formula & case & theory & remark & min. Ge-Ge bond distance [Å] & max. Ge-Ge bond distance [Å] & Ge–Hf bond length to the adsorbate [Å] \\
\hline
H/Ge(100)-(2×1) (1 ML, one H per dimer atom) & surface Ge atom (bonded to 3 Ge, and to Hf of the adsorbate; 0.2 Å above the adsorbate-free surface's top heavy atom) beside the adsorbed product of the step Ge-H* + Hf(NEtMe)4 → Ge-Hf(NEtMe)3* + HNEtMe, at a coverage of 0.78/nm² & r²SCAN+rVV10 & the product may have lower forms & 2.47 & 2.52 & 2.79 \\